Computed values

At the r2SCAN+D3(BJ)-ATM level, dicalcium diphosphate (Ca2P2O7) [C2/m] (remark: doubtful: it includes the strain energy of another functional's geometry) shows a heat of formation of -3.01 eV per atom. In the lab, Ca2P2O7 (beta, P41) shows a formation enthalpy of -3338.8 kJ/mol, or -3.1458 eV/atom (298 K).

According to r2SCAN+rVV10, V2MoSe6 [P-6m2] (+2% uniaxial strain along [11-20]) has a mean transverse normal strain of -0.426 %.

At the SevenNet-l3i5 (machine-learned potential) level, Zn3SnSi2O8 [C2/m] shows a bulk modulus of 67 GPa.

According to rVV10, C5FeO5 [C2/c] has a computed bandgap energy of 3.35 eV.

At the EV93 level, FePt3Pd12 [P4/mmm] shows a magnetic moment of 0.41 μ_B/atom.

According to r2SCANh, Sb4Ta2O11 [P-1] (+1.5% biaxial strain in the (001) plane) has a computed E_g^dir of 3.752 eV.

At the DFT-r2SCAN level, Sn3Sb [I-42d] shows a volume of 28.0 Å³/atom.

At the DFT (LDA) level, a sheet of tungsten(IV) sulfide (WS2) (+1% biaxial strain in its plane) shows a computed E_g^dir of 1.851 eV.

At the DFT-r2SCAN level, double perovskite Sr2CoNbO6 [Fm-3m] shows a heat of formation of -2.81 eV per atom.

According to MACE-MPA-0 (machine-learned potential), Sr4PdAu3 [Pmm2] (+0.75% uniaxial strain along [001]) has a strain energy E_s of 0.213 meV per atom and a uniaxial stress σ (positive in tension) of 0.304 GPa.

According to DFT-r2SCAN, VMoSiGe3 [Cm] has a N(E) within ~0.4 eV of E_F of 0.335 states/eV per atom.

At the PET-OMAD-S (machine-learned potential) level, Hg4ZnSeTe4 [I-4m2] (+2% biaxial strain in the (001) plane, other dimensions held) shows a strain energy E_s of 7.069 meV per atom and a ⟨σ_∥⟩ (tension positive) of 1.688 GPa.

According to rVV10, Ni2PtAl3 [P3m1] (+0.5% biaxial strain in the (10-10) plane) has a volume of 14.0 Å³/atom.

According to PBEsol0, MnSTe [F-43m] has a volume of 18.0 Å³/atom.

According to vdW-DF, thiourea (thiocarbamide) [Pnma] (at 2 GPa) has a CBM effective mass of 1.40 m0.

At the PET-OMat-S (machine-learned potential) level, nickeline (nickel monoarsenide) (-1.5% biaxial strain in the (10-10) plane) shows a lowest optical phonon frequency at Γ (imaginary shown as negative) of 119.3 cm^-1.

At the DFT-PBEsol level, InGaAl8As4Bi6 [Pm] shows a heat of formation of -0.04 eV per atom.

According to WC, B2PAs [R3m] (+1.2% biaxial strain in the (10-10) plane) has a CBM effective mass of 0.30 m0.

According to rev-vdW-DF2, PtSSe [P3m1] (at 3 GPa) has a N(E) within ~0.4 eV of E_F of 0.265 states/eV per atom.

According to DFT-HSE06, TaAl6 [C2/m] has a heat of formation of -0.09 eV per atom.

According to HSE06+D3, carbon bisulfide (CS2) [R-3c] has a computed bandgap energy of 4.20 eV.

At the DFT-r2SCAN level, Ru2AgCu5 [P3m1] shows a volume of 13.0 Å³/atom.

According to DFT-HSE06, copper cadmium germanium selenide (Cu2CdGeSe4) [P1] (remark: doubtful: it includes the strain energy of another functional's geometry) has an energy per atom referenced to the I-42m atomic arrangement of 17.24 meV per atom.

At the rVV10 level, InAl2B5N8 [P3m1] shows a N(E) within ~0.4 eV of E_F of 0.198 states/eV per atom.